Task: estimate the DFT-LDA result for 1L-GeSe in the SnS-type phase (at +4% strain along the armchair axis with the other axis held, relaxed from a polar start) (remark: not checked against measurements).
Answer: lattice parameter in the armchair direction 4.187 Å, lattice parameter (zigzag) 3.913 Å, out-of-plane distance Δz between the two surface atomic planes 2.56 Å, ferroelectric displacement of the metal atoms in the armchair direction 0.333 Å, in-plane 2D polarization 352 pC/m and effective charge per metal atom averaged over the polar displacement 5.4 e

Q: What does transition-state theory on rev-vdW-DF2//r2SCAN+rVV10 give for the reaction Mo(CO)6 → Mo(CO)5* + CO at a full inhibitor layer of 2,2,6,6-tetramethyl-3,5-heptanedione (enol) (bound by Hthd + OH* → C11H19O2* + H2O; 1.4 per nm²), less one molecule per cell, on a-SiO2 slab with 4.1 surface OH per nm² (1.45 nm² cell, gas at 10 Pa) (remark: not checked against measurements; from a constrained structure, not a true saddle; one patch of a glass that a learned potential made; the slab has a lower form; with estimated vibrations)?
A: The base-10 logarithm of the per-site net rate in s⁻¹ at 150 °C, assuming no competing reactions is -9.9, the base-10 logarithm of the per-site net rate in s⁻¹ at 250 °C, assuming no competing reactions is -8.1 and the base-10 logarithm of the per-site net rate in s⁻¹ at 350 °C, assuming no competing reactions is -6.8.

Task: estimate the r2SCAN on r2SCAN+rVV10 geometries result for a surface Mo atom (bonded to H, 2 O and 10 Mo; 1.1 Å below the adsorbate-free surface's top heavy atom) beside reacted SiH3(NiPr2) (split into C6H16NSi (on O) and H (on Mo)) on O-covered Mo(110) (0.50 ML, threefold sites, 2×1) (coverage 0.89 per nm²) (remark: other products may be lower).
Answer: Bader charge on Mo in the ground state 0.61 e and Q_Bader of Mo (final state, incl. core-hole charge) 0.15 e

Task: estimate the RPBE//rev-vdW-DF2 result for SiHF3 on Si-terminated NiSi2(111) (remark: the same calculation in rev-vdW-DF2 missed its lab check).
Answer: surface binding energy of the adsorbate, Eb (negative if bound) 0.08 eV and formation energy taking HF(g), SiH4(g) and H2(g) as reference states -3.44 eV

Task: estimate the ωB97M-V//PBE0-D3(BJ) result for the gas-phase reaction HfH4 + H2S → HfH3(SH) + H2 (remark: not checked against measurements).
Answer: enthalpy change of the reaction at 298 K -138.4 kJ/mol, reaction Gibbs energy, ΔrG, at T = 298 K and p = 1 bar -138 kJ/mol, reaction Gibbs energy, ΔrG, at T = 500 K and p = 1 bar -139 kJ/mol and reaction Gibbs energy, ΔrG, at T = 700 K and p = 1 bar -141 kJ/mol

Q: What does r2SCAN-D4//ωB97X-D3(BJ) give for the gas-phase dissociative ionization e⁻ + AsH2(NEt2) → AsH(NEt2)⁺ + H + 2 e⁻ (remark: not checked against measurements)?
A: The 0 K thermochemical limit for the reaction is 9.30 eV.

Task: estimate the r2SCAN+rVV10 result for tetragonal (P42/nmc) ZrO2 with Y on 12.5% of the cation sites and compensating vacancies on 3.12% of the O sites (clamped to the polar phase's (111) plane at 0% biaxial strain, in its own lowest orientation, one quasi-random Zr28Y4O62 cell) (remark: not checked against measurements; the tetragonal cell is distorted, and is tetragonal only on average).
Answer: ε∞ (mean) 4.93

Task: estimate the optB88-vdW//r2SCAN+rVV10 result for the reaction Hf(NMe2)4 → C8H23HfN4* + H* (by C-H scission; Hf(NMe2)4 = tetrakis(dimethylamido)hafnium) at a full inhibitor layer of (dimethylamino)trimethylsilane (bound by SiMe3(NMe2) → SiC5H14N* + ½ H2; 2.0 per nm²), less one molecule per cell, on clean Co(0001) surface (1.47 nm² cell) (remark: not checked against measurements; an unconfirmed saddle).
Answer: apparent barrier (transition state vs. separated reactants) -0.70 eV and surface reaction barrier starting from the adsorbed state 0.67 eV

Task: estimate the optB88-vdW//r2SCAN+rVV10 result for H2O adsorbed on a full inhibitor layer of ethanethiol (bound by EtSH → C2H5S* + ½ H2; 6.1 per nm²) on clean Cu(111) surface (1.48 nm² cell) (remark: r2SCAN+rVV10 missed its lab check on layers' densities and losses).
Answer: molecular adsorption energy (negative if bound) -0.14 eV

Task: estimate the transition-state theory on rev-vdW-DF2//r2SCAN+rVV10 result for the reaction O-[C3H9Si]* + MoO2Cl2 → O-MoOCl2(O[C3H9Si])* at a full inhibitor layer of (dimethylamino)trimethylsilane (bound by SiMe3(NMe2) + H* → SiC3H9* + C2H7N; 2.0 per nm²), less one molecule per cell, on OH- and NH-terminated β-Si3N4(0001) (6.0 OH/nm², 6.0 NH/nm²) (1.50 nm² cell, gas at 10 Pa) (remark: not checked against measurements; an unconfirmed saddle; the slab has a lower form; with estimated vibrations).
Answer: decadic logarithm of the rate coefficient in s⁻¹ for reaction out of the adsorbed state at 400 °C -5.9

Q: What does r2SCAN+rVV10 give for wurtzite Al0.75Sc0.25N with Y on 8.33% of the cation sites ((0001) film at +1% biaxial strain, one quasi-random Al32Sc12Y4N48 cell)?
A: The mean Z*⊥(Al), perpendicular to c is 2.64 e, the mean Z*33 of Al (3 ∥ c) is 2.75 e, the mean Z*⊥(Y), perpendicular to c is 3.19 e, the mean Z*33 of Y (3 ∥ c) is 3.38 e, the mean Z*⊥(Sc), perpendicular to c is 2.99 e and the mean Z*33 of Sc (3 ∥ c) is 3.33 e.

Q: What does rev-vdW-DF2 give for the reaction RhCp(CO)2* + O* → Rh(cyclo[CCHCHCHCH])(CO)2* + OH* on Rh(111) precovered with 5.1 O per nm² (1.57 nm² cell) (remark: this method missed its lab check on clean surfaces' barriers; the clean surface's cell may differ in width; it binds differently on the clean surface)?
A: The change in apparent activation energy relative to the clean surface, both measured from the gas phase is 1.60 eV.

Q: What does LAK on r2SCAN geometries give for an O vacancy holding one H (charge 0; as H on metal; the missing O was bonded to 2 Ga; nearest metals Ga at 1.6 Å, Ga at 1.9 Å, Ga at 2.6 Å, In at 3.2 Å and Ga at 3.5 Å) in a-In-Ga-O (cation ratio In:Ga = 1:2) (remark: not checked against measurements; a learned potential made the glass; it may ionize in a larger cell; this form is never the stable one in HSE06)?
A: The RMS field spread σB of the whole In, Ga and H EPR hyperfine pattern about its center of gravity is 157.7 mT, the standard deviation σ of the entire In, Ga and H hyperfine pattern in ESR after removing the nucleus with the largest contribution is 13.1 mT and the unpaired-spin participation ratio relative to the cell size (about 180 atoms) is 0.021.

Q: What does r2SCAN+rVV10 give for the reaction Co(py)2* + 2 Cl* → Co vacancy + CoCl2(py)2(g) (py = pyridine) at a top Co atom (originally bonded to 5 Cl) on (10-14) CoCl2 surface (1.49 nm² cell) (remark: not checked against measurements)?
A: The desorption energy (E_des) of the etch product is 1.88 eV.

Q: What does PBEsol on HSE06 geometries give for a Zn substitutional in elemental silicon (Si) (charge 0, spin 1, about C3v symmetry, nucleus: Si with 4 Si at 2.34 to 2.36 Å, 3.81 Å from the atom with the most spin, mean of 3 alike) (remark: the ground state is unsure; sensitive to the k-mesh)?
A: The local spin population from Voronoi analysis is 0.017 electrons.

Task: estimate the RPBE ΔSCF on r2SCAN+rVV10 geometries result for a C atom (bonded to 2 H, C and Al; one of 2 alike) of intact adsorbed AlEt3 on clean (001) face of TiSi2 in the C54 structure (coverage 0.64 per nm²) (remark: not checked against measurements; the thin slab distorts; the surface is metastable, as it has a lower form).
Answer: core-level C 1s binding-energy shift (relative to C bonded to 2 H, C and Al in gaseous AlEt3, after adding the adsorbate-free surface's work function) -1.96 eV

Q: What does ωB97M-V//ωB97X-D3(BJ) give for gaseous Sb2 (name: diantimony) (remark: not checked against measurements)?
A: The vertical ionization potential is 8.37 eV, the adiabatic ionization energy is 8.23 eV, the vertical first electron affinity is 1.27 eV and the EA_ad is 1.41 eV.

Q: What does LAK + Boltzmann transport with a constant mean free path give for B20 PtAl (r2SCAN structure) (remark: the same calculation in r2SCAN missed its lab check)?
A: The normal Hall coefficient at 295 K (low field, negative for n-type conduction) is 15.3 ×10⁻¹⁰ m³/C.

Task: estimate the optB88-vdW//rev-vdW-DF2 result for the reaction CH3CH2C(O)CHCCHCH* → CH3CH2C(O)CHCCHC* + H* on Ir(211) (remark: not checked against measurements).
Answer: ΔE_rxn (species adsorbed separately) -0.16 eV

Q: What does r²SCAN give for diffusion of interstitial Na in monoclinic indium gallium zinc oxide (InGaZnO4) (P2/m) (with its cations ordered, path: the lowest for long-range travel along one line, charge +1) (remark: a rival form or path lies close; not checked against measurements)?
A: The lowest principal value of the migration dipole tensor, P_saddle − ⟨P_ground⟩ with the ground state averaged over its orientations (positive when it dilates the lattice) is -1.1 eV, the middle eigenvalue of ΔP = P_saddle − ⟨P_ground state⟩, with ⟨ ⟩ the average over orientations (positive for lattice expansion) is 5.8 eV and the largest principal value of the saddle-point elastic dipole tensor relative to the orientationally averaged ground-state dipole tensor (positive for lattice expansion) is 11.2 eV.

Q: What does r2SCAN+rVV10 with PBEsol's Born charges and ε∞ give for TiO2 in the rutile structure with Al on 2 of the Ti sites and 1 O site left vacant in 16 formula units (lowest arrangement found, (101) film strained 50% of the way to the lattice of RuO2, space group P1, the ideal rutile cell's axes, single domain at 0 K and fixed strain) (remark: this method missed its lab check; the rutile cell can't hold a distortion that may lower it; for one orientation of the dopants; the cell is polar, so this may be a frozen ferroelectric's response; undoped rutile TiO2 comes out much too soft)?
A: The through-thickness large-signal dielectric constant κ for a ±1 MV/cm field swing is 181, the through-thickness polarization induced by a 1 MV/cm field (polarity with the weaker response) is 15.09 μC/cm² and the out-of-plane energy storage density at 1 MV/cm (stiffer polarity) is 5.75 J/cm³.

Q: What does RPBE give for Sb on the Si site at the coincidence interface between B20 CoSi(001) and Ti-terminated TiN(111) (one solute atom per 1.15 nm², matched at 6:15 surface cells, rotated by 0°, TiN strained by 1.5% and -2.4%) (remark: the same calculation in r2SCAN missed its lab check; an idealized interface, with no sites tried inside the TiN; the interface was relaxed in a higher electronic state; the conductor would break within itself first)?
A: The Rice-Wang strengthening energy per solute atom (positive = strengthening, negative = embrittling), solute remaining on the CoSi surface is -1.47 eV.

Task: estimate the HSE result for vanadium on the La site in hexagonal lanthanum sesquioxide (P-3m1).
Answer: shortest V–O bond length, q = +2 1.70 Å, distance of the V atom from the lattice site, charge +2 0.81 Å, shortest V–O bond length, q = +1 1.75 Å, distance of the V atom from the lattice site, charge +1 0.75 Å, shortest V–O bond length, q = 0 1.90 Å and distance of the V atom from the lattice site, charge 0 0.68 Å

Task: estimate the PBEsol + Boltzmann transport result for AlB2-type NbB2 (P6/mmm) (remark: the same calculation in r2SCAN missed its lab check).
Answer: EMFP at 295 K, ∥ a (ρλ product / phonon-limited resistivity) 7.25 nm, electron mean free path in the c direction at 295 K, as the ρλ product over the electron-phonon resistivity 7.10 nm, current-weighted average electronic mean free path in the a direction at 295 K 7.92 nm and c-axis electron mean free path at 295 K (current-weighted average) 7.80 nm

Task: estimate the r²SCAN result for the P63mc phase of ZnO incorporating 2.6×10²¹ Se atoms per cm³ in place of 6.25% of its O atoms (periodic array of neutral dopants, at the undoped r2SCAN lattice, no spin-orbit coupling) (remark: not checked against measurements).
Answer: ΔEC on doping (host-core aligned) 0.179 eV, CBM spectral weight 92 % and atom-projected weight of Se at the conduction band edge EC 2.4 %

Q: What does rev-vdW-DF2 give for an α-In2Se3/α-In2Se3 bilayer (top layer fourfold side up, bottom layer fourfold side down) undergoing interlayer translation from AbBcA BaCcB to AbBcA CbAaC (at -1% biaxial strain, sites lettered from the bottom, anions in capitals) (remark: not checked against measurements)?
A: The monolayer (1L) 2D stiffness C11 is 70.3 N/m and the monolayer (1L) 2D stiffness C12 is 28.9 N/m.

Q: What does r2SCAN+rVV10 give for the reaction Si-C + H2O → Si-OH + H-C of one molecule with one Si-C bond in amorphous SiOCN with 11% H (modelled as Si40O40N18C10H14) (at one 1.98 Å bond picked for a low transition state and for a low product, with the attacked Si bonded to 2 O, 1 N and 1 C, and the leaving C to 2 H and 2 Si at angles of 97°, 109° and 140° to the bond, at the transition state) (remark: the glass is a bond-switching model)?
A: The partial charge of the attacked silicon from Bader analysis is 3.09 e, the Bader effective charge of the departing C atom is -1.22 e, the AIM charge on the oxygen atom from the reactant molecule is -1.43 e and the q_Bader(transferred H) is 0.68 e.

Task: estimate the harmonic transition-state theory on rev-vdW-DF2 result for the reaction SiH2I* → SiH2* + I* on Si-terminated hexagonal MoSi2(10-11) (remark: this method missed its lab check on barriers; the surface itself rearranges).
Answer: log10 of the forward rate constant in s⁻¹ at 200 °C 11.5, log10 of the forward rate constant in s⁻¹ at 300 °C 11.7, log10 of the forward rate constant in s⁻¹ at 400 °C 11.8 and log10 of the reverse reaction rate per site in s⁻¹ at unit coverages and 300 °C 6.6

Task: estimate the optB88-vdW//rev-vdW-DF2 result for N2H4(a) → NH2NH(a) + H(a) on the Ru(10-15) facet (remark: the same calculation in rev-vdW-DF2 missed its lab check).
Answer: Ea from the adsorbed reactant 0.71 eV and saddle-point energy with respect to the gaseous reactant -1.28 eV

Q: What does CCSD(T)//ωB97X-D3(BJ) give for the gas-phase dissociative ionization e⁻ + SiF3(NMe2) → SiF2(NMe2)⁺ + F + 2 e⁻ (remark: not checked against measurements)?
A: The 0 K thermochemical limit for the reaction is 14.09 eV.

Task: estimate the ωB97M-V/SMD//B3LYP-D4 with no outer waters result for the aqueous species Pb(C3H4N2)(OH)(H2O)2⁺ (seesaw, singlet, ligand bound by 1 ring N, protonated at ring N; ligand, in any protonation state: imidazole).
Answer: WBI between Pb and the donor N atom in the ligand ring 0.37, Pb-OH bond order (Wiberg) 0.58 and Pb–O(H2O) WBI 0.19

Q: What does r2SCAN on HSE06 geometries give for Fe on the Si site in orthorhombic disilicon dinitride oxide (Si2N2O) (Cmc2_1) (charge -2, spin 2, about C1 symmetry, nucleus: Si with 1 O at 1.65 Å and 3 N at 1.65 to 1.75 Å, 3.06 Å from the atom with the most spin)?
A: The local spin population from Voronoi analysis is 0.011 electrons.